Q: What does MACE-MPA-0 (machine-learned potential) give for NdMn6Si3Ge3 (#156)?
A: The compression modulus is 120 GPa.

Q: What does SevenNet-0 (machine-learned potential) give for TiWGe2Si2(110) surface (#22) (8.2 Å thick)?
A: The surface formation energy is 1.45 J/m².

Task: estimate the optB88-vdW result for a neutral vacancy on the Mo sublattice in WMoO6 (tungsten molybdenum oxide) (#99) (supercell size: 32 atoms).
Answer: maximum spin magnetic moment on a single atom 2.085 μB

Q: What does PBEsol give for In(0001) surface (#194) (13.6 Å thick)?
A: The surface formation energy is 0.45 J/m².
In the lab, In (I4/mmm) shows a mean surface energy of 0.63 J/m² (generally measured just below melting point).

Q: What does PBEsol give for MgCdF4 (magnesium cadmium fluoride) (#65) (+1.5% (010) epitaxial strain, {110} in tetragonal indexing)?
A: The lattice constant a is 6.937 Å, the lattice constant b is 7.060 Å and the c lattice constant is 3.290 Å.

Task: estimate the PBE result for CaZnPI (#160).
Answer: lattice constant a 4.097 Å and c lattice constant 24.03 Å

Task: estimate the PBEsol+D3 result for Si at the Bi position in BiBr3 (bismuth bromide) (#12) (1 out of 8).
Answer: cell spin magnetic moment 1 μB and maximum spin magnetic moment on a single atom 0.314 μB

Task: estimate the r2SCAN result for a 2D slab of HfZrSSe2Te.
Answer: enthalpy of mixing from the two-dimensional end members Hf2SSe2Te and Zr2SSe2Te of the same structure type -0.350 meV/atom

Task: estimate the PBEsol result for N at the Ge position in GeSi7 (#160) (1 out of 4).
Answer: lattice constant a 3.820 Å, c lattice constant 37.10 Å, ⟨d⟩ from the doped site to its 4 NNs 2.024 Å and relative change in volume per atom -4.072 %

Task: estimate the PBEsol result for GaAl5As6 (gallium aluminum arsenide) (#25) (remark: doubtful: it includes the strain energy of another functional's geometry).
Answer: formation energy per atom -0.39 eV per atom

Task: estimate the PBEsol result for eta-AuSn4(001) surface (#68) (13.0 Å thick).
Answer: E_vac − EF 4.25 eV

Task: estimate the r2SCAN result for the (110) surface of Ni-Au-Al compound Ni2Au3Al3 (#99) (9.2 Å thick).
Answer: E_vac − EF 4.71 eV

Task: estimate the PBEsol result for the (100) surface of Co2NiSi6 (I4/mmm) (7.5 Å film).
Answer: surface formation energy 1.88 J/m²

Q: What does HSE06@PBE give for a sheet of 1T-HfSe2 (P-3m1) (2 layers)?
A: The VBM depth below vacuum is 5.88 eV.

Task: estimate the PBE+D3(BJ) result for Hf2SSe2Te (P3m1).
Answer: lattice constant a 3.623 Å and c lattice constant 12.70 Å

Task: estimate the r2SCAN result for Ga at the Ge position (next to 2 Ge and 2 Si) in CGe4Si7 (#8) (with 8.33% gallium).
Answer: electronic DOS in a window of about ±0.4 eV centered on the Fermi energy 0.099 states/eV per atom